trigonal Cd5HgTe6 [P3m1] by DFT-LDA (remark: doubtful: the gap is so narrow that the bands may be inverted) → directionally averaged hole effective mass (harmonic mean) 0.077 m0